First-principles data

HSE predicts that antisite N on the O sublattice complexed with an interstitial H atom in sinoite (disilicon dinitride oxide) (charge +1, spin 1/2, about Cs symmetry, nucleus: Si with 1 O at 1.62 Å and 3 N at 1.72 to 1.73 Å, 3.84 Å from the atom with the most spin, mean of 2 alike) (remark: the isotropic part lacks core polarization) has a weakest principal silicon-29 hyperfine coupling of 1.67 MHz, a middle principal silicon-29 HFC value by magnitude of 2.40 MHz and a ²⁹Si HF tensor principal value A_ii (largest in magnitude) of 2.42 MHz.
LAK on r²SCAN geometries predicts that an O atom (neighbours Ga at 1.89 Å (which has 5 O), Ga at 2.07 Å (5 O), In at 2.09 Å (5 O), In at 2.22 Å (6 O); 3.97 Å from the defect) at an O vacancy (charge +2; the missing O was bonded to 2 In and 1 Ga; nearest metals Ga at 2.1 Å, In at 2.4 Å, In at 2.7 Å, Ga at 3.0 Å and Ga at 3.4 Å) in amorphous In-Ga mixed oxide with a molar In-to-Ga ratio of 1:2 (remark: such values missed their lab check; a learned potential made the glass) has an electric quadrupole coupling constant C_Q of the O-17 nucleus of 1.76 MHz and an asymmetry parameter of the nuclear quadrupole interaction of 0.44.
scalar-relativistic LDA gives a single gas-phase pair of neutral Li and Zn atoms (lowest electronic state found, classical scattering by the repulsive part of the potential, by centre-of-mass energy) (remark: not checked against measurements) a σ_MT(E = 100 eV) of 1.56 Å², a σ_MT(E = 300 eV) of 0.787 Å², a σ_MT(E = 1000 eV) of 0.315 Å² and a σ_MT(E = 3000 eV) of 0.122 Å².
r²SCAN+rVV10 on r²SCAN geometries predicts that interstitial In in amorphous Si₃N₄ (charge +3, Fermi level at mid-gap, mean over cells' lowest sites) (remark: not checked against measurements; a learned potential made the glass; the guest binds to a flaw of the glass in some cells) has an insertion energy relative to bulk In of 3.78 eV and a solution energy relative to an isolated In atom of 1.13 eV.
r²SCAN+rVV10 gives the reaction Zr* + 4 F* + 3 SiBr4(g) → Zr vacancy + ZrFBr3(g) + 3 SiFBr3(g) at a top Zr atom (originally bonded to 6 F) on β-phase ZrF₄(100) (1.54 nm² cell) (remark: this method missed its lab check on which materials etch) a ΔE_overall per atom removed of 2.33 eV.
RPBE-D3//r²SCAN+rVV10 predicts that SiMe3(OEt) adsorbed on hydroxylated α-Al2O3(0001), with 15.3 bridging OH per nm² (coverage 0.73 per nm², intact) (remark: not checked against measurements) has an adsorption energy, defined as E(adsorbate/surface) − E(surface) − E(free adsorbate) of -0.87 eV.
PBEsol + Landauer transport predicts that Co-decorated Σ5 (310)[001] symmetric tilt GB in face-centred cubic Cu (substituting for Cu, 1.24 solute atoms per nm²) (remark: the same calculation in r2SCAN missed its lab check on pure metals' clean boundaries; the functionals differ widely on the added resistance; what a magnetic solute adds depends strongly on the functional; may not be converged) has an impurity-induced excess boundary resistance (resistance × area) of 0.085 fΩ m², an AR of 0.236 fΩ m², a mean probability of electron backscattering at the interface of 21.3 % and a G/A (Landauer) of 0.9024 ×10¹⁵ S/m².
HSE gives an interstitial Ge atom in ordered Hf₀.₅Zr₀.₅O₂ (#7) (an ordered alloy, in the lowest form on its migration path) (remark: a rival form or path lies close; not checked against measurements) a ΔV_rel (q = +4, E_F = E_V) of 23.5 Å^3 and a relaxation volume for q = +4, E_F at the CBM of 30.5 Å^3.
r²SCAN+rVV10//rev-vdW-DF2 predicts that atomic I adsorbed on Si-terminated TaSi2(10-12) precovered with 6.5 I per nm² (1.53 nm² cell) (remark: the same calculation in rev-vdW-DF2 missed its lab check on clean surfaces; the surface itself rearranges; the search may have missed a lower arrangement of the layer) has a ΔΔE_ads vs. clean surface (positive = weaker binding) of 1.57 eV.
GGA-PBEsol predicts that monoclinic ZrO₂, space group P21/c, with Ce substituted on 6.25% of the cation sublattice (stress-free, one quasi-random Zr30Ce2O64 cell) (remark: not checked against measurements) has a tr(ε_∞)/3 of 5.44.
rev-vdW-DF2 predicts that the sublimation Zr2(dmap)2(OiPr)6(s) → Zr2(dmap)2(OiPr)6(g) (molecular crystal, space group P-1, 2 formula units per primitive cell, an ordered model of a disordered crystal) (remark: this method missed its lab check on differences between like compounds; this functional's sublimation energies depend on the pseudopotentials) has a static sublimation energy without vibrational contributions of 163.5 kJ mol⁻¹, an estimated sublimation enthalpy ΔH_sub at 298 K (static ΔE_sub − 2RT) of 158.6 kJ mol⁻¹, a ΔE (crystal → unrelaxed gas-phase molecules) of 169.9 kJ mol⁻¹ and an energy of the gas-phase optimised molecule relative to the isolated molecule in its crystal conformation of -6.4 kJ mol⁻¹.
ωB97M-V//ωB97X-D3(BJ) predicts that the gas-phase dissociative electron attachment e⁻ + Co(NH2)(chd) → Co(chd)⁻ + NH2 (chd: 1,3-cyclohexadiene) (remark: not checked against measurements; a ground state's spin is unsure) has a thermochemical threshold at 0 K of 3.12 eV.